Simulation summary

r²SCAN+rVV10 predicts that the reaction SiH2CH3* → SiH2* + CH3* (decomposition of an adsorbed fragment; the group's CH3 moves to a surface Si atom that is two bonds from its site, and its Si atom bonds to a surface Ge atom that is two bonds from its site) at the two atoms of one dimer (Si-SiH2CH3 and Si-H) on otherwise clean Si0.5Ge0.5(001)-2×1, strained to the lattice of Si (−2.0%) (2.36 nm² cell) (remark: a state with two lone dangling bonds may have a lower, spin-polarized form; one random arrangement of the alloy; the reference surface relaxed to a lower form) has a C-Si bond length of the newly formed bond in the product of 1.88 angstrom and a Si-Ge bond length of the newly formed bond in the product of 2.46 angstrom.
PBEsol on HSE06 geometries predicts that the (C_{O} + W_{Hf}) complex in monoclinic HfO2 (charge -2, spin 1, on the O site with 4 Hf at a mean 2.20 Å, about C1 symmetry, nucleus: W with 1 C at 2.04 Å and 6 O at 2.07 to 2.23 Å, part of the defect and with the most spin) (remark: transition-metal guests' couplings missed their lab check; the orbital term is left out, and may be large; the isotropic part lacks core polarization) has an anisotropic ¹⁸³W hyperfine coupling constant b (A∥ = a + 2b) of -7.96 MHz.